DFT results

* Sb4Se2STe3 (Cm): GGA-PBEsol volume 28.0 Å^3/atom
* InBF4 (Pnma), neutral F vacancy (site 2 of 3), 24-atom cell: r²SCAN mean outward NN displacement Δr around the defect -0.386 Å, largest displacement of a host atom 0.776 Å
* Al2GaO6Sc (R3), neutral V_{O} defect (site 2 of 2), pure-element reservoirs, 40-atom supercell: SevenNet-0+D3(BJ) (machine-learned potential) defect formation enthalpy ΔH_f 7.08 eV
* As2Ga2In3P3 (R3m), (11-20)-oriented surface, 8.2 Å thick film: r²SCAN+D3(BJ) (remark: doubtful: it includes the strain energy of another functional's geometry) surface energy per unit area 0.77 J/m2